Simulation summary

| Formula | Space group | System | Theory | Result | observed |
|---|---|---|---|---|---|
| B20 manganese monogermanide | - | - | PBEsol | a-axis length 4.682 Å; crystal density 8.256 g/cm3; average distance from each atom to its closest neighbor 2.386 Å; shortest Ge–X distance (X in the first shell) 2.386 Å; first-shell Ge bond distance (max.) 2.898 Å | a = 4.795 Å (B20 (FeSi type), X-ray powder diffraction) |
| hexagonal lanthanum oxysulfide | P3̄m1 | +2.4% isotropic strain within the (112̄0) plane | PBEsol | a-axis length 4.068 Å; cell parameter along the c axis 7.037 Å; crystal density 5.758 g/cm3; average distance from each atom to its closest neighbor 2.526 Å; shortest S–X distance (X in the first shell) 3.032 Å; first-shell S bond distance (max.) 3.094 Å | unstrained La2O2S (P-3m1): density 5730 kg/m³; unstrained La2O2S (hexagonal, P-3m1): a = 4.04 Å |
| MgCdZn2O4 | R3m | -0.75% biaxial strain in the (0001) plane | PBE | a-axis length 3.314 Å; cell parameter along the c axis 33.50 Å; crystal density 5.183 g/cm3; average distance from each atom to its closest neighbor 2.011 Å; shortest Mg–X distance (X in the first shell) 1.963 Å; first-shell Mg bond distance (max.) 2.012 Å | - |
| Al1 Ca1 Cu1 Sb2 | P3m1 | - | PBEsol | a-axis length 4.389 Å; cell parameter along the c axis 7.574 Å; crystal density 4.918 g/cm3; average distance from each atom to its closest neighbor 2.693 Å; shortest Sb–X distance (X in the first shell) 2.548 Å; first-shell Sb bond distance (max.) 2.733 Å | - |
| In1 Na1 O1 | P4/mmm | - | PBE | a-axis length 3.423 Å; cell parameter along the c axis 4.498 Å; crystal density 4.846 g/cm3; average distance from each atom to its closest neighbor 2.306 Å | - |
| Ti1 W4 | Fmmm | - | PBEsol | a-axis length 3.146 Å; lattice constant b 4.478 Å; cell parameter along the c axis 22.29 Å; crystal density 16.57 g/cm3; average distance from each atom to its closest neighbor 2.723 Å; shortest W–X distance (X in the first shell) 2.720 Å | - |
| Fe1 Gd2 S5 Sr1 | I4/mcm | - | PBE+U | a-axis length 7.693 Å; cell parameter along the c axis 13.30 Å | - |
| Mn1 O4 Tl6 | P6₃mc | - | PBE+U | a-axis length 11.19 Å; cell parameter along the c axis 5.794 Å | - |